{"formula": "Fe₂Al₉", "sg": "P2₁/c", "xc": "DFT-r2SCAN", "rms displacement u_rms of Fe along [100] at T = 298 K [Å]": 0.066, "Fe rms displacement from equilibrium along b, ⟨u_b²⟩^(1/2), at 298 K [Å]": 0.062, "rms thermal displacement of Fe atoms parallel to c at 298 K [Å]": 0.062, "rms displacement u_rms of Al along [100] at T = 298 K [Å]": 0.098, "Al rms displacement from equilibrium along b, ⟨u_b²⟩^(1/2), at 298 K [Å]": 0.096, "rms thermal displacement of Al atoms parallel to c at 298 K [Å]": 0.092}
{"formula": "TlSb₃F₁₈", "sg": "P-3", "xc": "r²SCAN+rVV10", "rms thermal displacement of Tl atoms parallel to c at 298 K [Å]": 0.097, "rms thermal displacement of Tl atoms normal to the c axis at 298 K [Å]": 0.120, "rms thermal displacement of Sb atoms parallel to c at 298 K [Å]": 0.112, "rms thermal displacement of Sb atoms normal to the c axis at 298 K [Å]": 0.126, "rms thermal displacement of F atoms parallel to c at 298 K [Å]": 0.152, "rms thermal displacement of F atoms normal to the c axis at 298 K [Å]": 0.164}
{"formula": "MnZrS₃", "sg": "P2₁/m", "xc": "DFT-r2SCAN", "rms displacement u_rms of S along [100] at T = 298 K [Å]": 0.084, "S rms displacement from equilibrium along b, ⟨u_b²⟩^(1/2), at 298 K [Å]": 0.079, "rms thermal displacement of S atoms parallel to c at 298 K [Å]": 0.082}
{"formula": "CrSiF₆·4H₂O", "sg": "P2₁/c", "xc": "r²SCAN+U+rVV10", "rms displacement u_rms of Cr along [100] at T = 298 K [Å]": 0.127, "Cr rms displacement from equilibrium along b, ⟨u_b²⟩^(1/2), at 298 K [Å]": 0.106, "rms thermal displacement of Cr atoms parallel to c at 298 K [Å]": 0.117, "rms displacement u_rms of H along [100] at T = 298 K [Å]": 0.214, "H rms displacement from equilibrium along b, ⟨u_b²⟩^(1/2), at 298 K [Å]": 0.176, "rms thermal displacement of H atoms parallel to c at 298 K [Å]": 0.189}
{"formula": "Cu₂MgF₆", "sg": "Pnnm", "xc": "DFT-r2SCAN", "rms displacement u_rms of F along [100] at T = 298 K [Å]": 0.117, "F rms displacement from equilibrium along b, ⟨u_b²⟩^(1/2), at 298 K [Å]": 0.107, "rms thermal displacement of F atoms parallel to c at 298 K [Å]": 0.101}
{"formula": "Cu₂MgSiTe₄", "sg": "I-42m", "xc": "r²SCAN+rVV10", "rms thermal displacement of Te atoms parallel to c at 298 K [Å]": 0.109, "rms thermal displacement of Te atoms normal to the c axis at 298 K [Å]": 0.109}
{"formula": "K₂Se₂", "sg": "P-62m", "xc": "r²SCAN+rVV10", "rms thermal displacement of K atoms parallel to c at 298 K [Å]": 0.163, "rms thermal displacement of K atoms normal to the c axis at 298 K [Å]": 0.150, "rms thermal displacement of Se atoms parallel to c at 298 K [Å]": 0.136, "rms thermal displacement of Se atoms normal to the c axis at 298 K [Å]": 0.157}
{"formula": "ramsdellite TiO2", "sg": "Pnma", "xc": "DFT-r2SCAN", "rms displacement u_rms of Ti along [100] at T = 298 K [Å]": 0.078, "Ti rms displacement from equilibrium along b, ⟨u_b²⟩^(1/2), at 298 K [Å]": 0.067, "rms thermal displacement of Ti atoms parallel to c at 298 K [Å]": 0.084, "rms displacement u_rms of O along [100] at T = 298 K [Å]": 0.077, "O rms displacement from equilibrium along b, ⟨u_b²⟩^(1/2), at 298 K [Å]": 0.068, "rms thermal displacement of O atoms parallel to c at 298 K [Å]": 0.082}
{"formula": "RhSF", "sg": "P3m1", "xc": "r²SCAN+rVV10", "rms thermal displacement of Rh atoms parallel to c at 298 K [Å]": 0.106, "rms thermal displacement of Rh atoms normal to the c axis at 298 K [Å]": 0.068, "rms thermal displacement of S atoms parallel to c at 298 K [Å]": 0.107, "rms thermal displacement of S atoms normal to the c axis at 298 K [Å]": 0.075, "rms thermal displacement of F atoms parallel to c at 298 K [Å]": 0.113, "rms thermal displacement of F atoms normal to the c axis at 298 K [Å]": 0.105}
{"formula": "SiSe₂", "sg": "P2₁/c", "xc": "r²SCAN+rVV10", "rms displacement u_rms of Si along [100] at T = 298 K [Å]": 0.149, "Si rms displacement from equilibrium along b, ⟨u_b²⟩^(1/2), at 298 K [Å]": 0.131, "rms thermal displacement of Si atoms parallel to c at 298 K [Å]": 0.112, "rms displacement u_rms of Se along [100] at T = 298 K [Å]": 0.159, "Se rms displacement from equilibrium along b, ⟨u_b²⟩^(1/2), at 298 K [Å]": 0.141, "rms thermal displacement of Se atoms parallel to c at 298 K [Å]": 0.133}
{"formula": "ZnIn2SnP4", "sg": "I-42m", "xc": "DFT-r2SCAN", "rms thermal displacement of Zn atoms parallel to c at 298 K [Å]": 0.104, "rms thermal displacement of Zn atoms normal to the c axis at 298 K [Å]": 0.104, "rms thermal displacement of In atoms parallel to c at 298 K [Å]": 0.096, "rms thermal displacement of In atoms normal to the c axis at 298 K [Å]": 0.097, "rms thermal displacement of Sn atoms parallel to c at 298 K [Å]": 0.088, "rms thermal displacement of Sn atoms normal to the c axis at 298 K [Å]": 0.090}
{"formula": "DyCrTeO₆", "sg": "P-31c", "xc": "r²SCAN+U", "rms thermal displacement of O atoms parallel to c at 298 K [Å]": 0.078, "rms thermal displacement of O atoms normal to the c axis at 298 K [Å]": 0.073}
{"formula": "Y₃IrO₆", "sg": "R-3", "xc": "DFT-r2SCAN", "rms thermal displacement of Y atoms parallel to c at 298 K [Å]": 0.080, "rms thermal displacement of Y atoms normal to the c axis at 298 K [Å]": 0.065, "rms thermal displacement of Ir atoms parallel to c at 298 K [Å]": 0.065, "rms thermal displacement of Ir atoms normal to the c axis at 298 K [Å]": 0.052, "rms thermal displacement of O atoms parallel to c at 298 K [Å]": 0.092, "rms thermal displacement of O atoms normal to the c axis at 298 K [Å]": 0.076}
{"formula": "LaB2O4F", "sg": "Pbca", "xc": "DFT-r2SCAN", "rms displacement u_rms of La along [100] at T = 298 K [Å]": 0.079, "La rms displacement from equilibrium along b, ⟨u_b²⟩^(1/2), at 298 K [Å]": 0.073, "rms thermal displacement of La atoms parallel to c at 298 K [Å]": 0.077, "rms displacement u_rms of B along [100] at T = 298 K [Å]": 0.116, "B rms displacement from equilibrium along b, ⟨u_b²⟩^(1/2), at 298 K [Å]": 0.075, "rms thermal displacement of B atoms parallel to c at 298 K [Å]": 0.077}
{"formula": "YAgW2O8", "sg": "P2/c", "xc": "DFT-r2SCAN", "rms displacement u_rms of Ag along [100] at T = 298 K [Å]": 0.099, "Ag rms displacement from equilibrium along b, ⟨u_b²⟩^(1/2), at 298 K [Å]": 0.128, "rms thermal displacement of Ag atoms parallel to c at 298 K [Å]": 0.109, "rms displacement u_rms of Y along [100] at T = 298 K [Å]": 0.103, "Y rms displacement from equilibrium along b, ⟨u_b²⟩^(1/2), at 298 K [Å]": 0.096, "rms thermal displacement of Y atoms parallel to c at 298 K [Å]": 0.102}
{"formula": "Na₃TlO₂", "sg": "Pnma", "xc": "DFT-r2SCAN", "rms displacement u_rms of Na along [100] at T = 298 K [Å]": 0.118, "Na rms displacement from equilibrium along b, ⟨u_b²⟩^(1/2), at 298 K [Å]": 0.120, "rms thermal displacement of Na atoms parallel to c at 298 K [Å]": 0.123, "rms displacement u_rms of Tl along [100] at T = 298 K [Å]": 0.099, "Tl rms displacement from equilibrium along b, ⟨u_b²⟩^(1/2), at 298 K [Å]": 0.099, "rms thermal displacement of Tl atoms parallel to c at 298 K [Å]": 0.089}
{"formula": "MgCdTeSe", "sg": "R3m", "xc": "r²SCAN+rVV10", "rms thermal displacement of Mg atoms parallel to c at 298 K [Å]": 0.137, "rms thermal displacement of Mg atoms normal to the c axis at 298 K [Å]": 0.134, "rms thermal displacement of Cd atoms parallel to c at 298 K [Å]": 0.147, "rms thermal displacement of Cd atoms normal to the c axis at 298 K [Å]": 0.156, "rms thermal displacement of Te atoms parallel to c at 298 K [Å]": 0.126, "rms thermal displacement of Te atoms normal to the c axis at 298 K [Å]": 0.139}
{"formula": "CaY2ZrO6", "sg": "R3", "xc": "DFT-r2SCAN", "rms thermal displacement of O atoms parallel to c at 298 K [Å]": 0.085, "rms thermal displacement of O atoms normal to the c axis at 298 K [Å]": 0.078}
{"formula": "Na2[B(OH)4]Cl", "sg": "P4/nmm", "xc": "DFT-r2SCAN", "rms thermal displacement of O atoms parallel to c at 298 K [Å]": 0.109, "rms thermal displacement of O atoms normal to the c axis at 298 K [Å]": 0.121, "rms thermal displacement of Cl atoms parallel to c at 298 K [Å]": 0.124, "rms thermal displacement of Cl atoms normal to the c axis at 298 K [Å]": 0.114}
{"formula": "MnFeTi₂O₆", "sg": "P1", "xc": "r²SCAN+U", "rms displacement u_rms of Mn along [100] at T = 298 K [Å]": 0.076, "Mn rms displacement from equilibrium along b, ⟨u_b²⟩^(1/2), at 298 K [Å]": 0.078, "rms thermal displacement of Mn atoms parallel to c at 298 K [Å]": 0.077, "rms displacement u_rms of Fe along [100] at T = 298 K [Å]": 0.074, "Fe rms displacement from equilibrium along b, ⟨u_b²⟩^(1/2), at 298 K [Å]": 0.074, "rms thermal displacement of Fe atoms parallel to c at 298 K [Å]": 0.074}
{"formula": "Ca₆Cu₂Sn₇", "sg": "C2/m", "xc": "DFT-r2SCAN", "rms displacement u_rms of Sn along [100] at T = 298 K [Å]": 0.103, "Sn rms displacement from equilibrium along b, ⟨u_b²⟩^(1/2), at 298 K [Å]": 0.105, "rms thermal displacement of Sn atoms parallel to c at 298 K [Å]": 0.099}
{"formula": "FeB-type ZrSi", "xc": "DFT-r2SCAN", "rms displacement u_rms of Zr along [100] at T = 298 K [Å]": 0.059, "Zr rms displacement from equilibrium along b, ⟨u_b²⟩^(1/2), at 298 K [Å]": 0.059, "rms thermal displacement of Zr atoms parallel to c at 298 K [Å]": 0.057, "rms displacement u_rms of Si along [100] at T = 298 K [Å]": 0.066, "Si rms displacement from equilibrium along b, ⟨u_b²⟩^(1/2), at 298 K [Å]": 0.062, "rms thermal displacement of Si atoms parallel to c at 298 K [Å]": 0.065}
{"formula": "Cd₂(SeO₃)F₂", "sg": "Pnma", "xc": "DFT-r2SCAN", "rms displacement u_rms of Cd along [100] at T = 298 K [Å]": 0.099, "Cd rms displacement from equilibrium along b, ⟨u_b²⟩^(1/2), at 298 K [Å]": 0.099, "rms thermal displacement of Cd atoms parallel to c at 298 K [Å]": 0.102, "rms displacement u_rms of Se along [100] at T = 298 K [Å]": 0.105, "Se rms displacement from equilibrium along b, ⟨u_b²⟩^(1/2), at 298 K [Å]": 0.083, "rms thermal displacement of Se atoms parallel to c at 298 K [Å]": 0.097}
{"formula": "Cs₂ThCl₆", "sg": "P-3m1", "xc": "r²SCAN+rVV10", "rms thermal displacement of Cs atoms parallel to c at 298 K [Å]": 0.165, "rms thermal displacement of Cs atoms normal to the c axis at 298 K [Å]": 0.172, "rms thermal displacement of Th atoms parallel to c at 298 K [Å]": 0.142, "rms thermal displacement of Th atoms normal to the c axis at 298 K [Å]": 0.122, "rms thermal displacement of Cl atoms parallel to c at 298 K [Å]": 0.177, "rms thermal displacement of Cl atoms normal to the c axis at 298 K [Å]": 0.185}